Simulation summary

CIn$_{7}$Nb$_{2}$ (space group R$\bar{3}$m)
functional: DFT-PBEsol
net spin moment: 0.00 μB/atom

BeCu$_{2}$O$_{4}$Si (space group C222)
functional: DFT-r2SCAN
net spin moment: 0.00 μB/atom